DFT results

formula & space group & method & calculated band gap [eV] \\
\hline
Be2GaVO6 & P-1 & G0W0 with spin-orbit coupling & 3.40 \\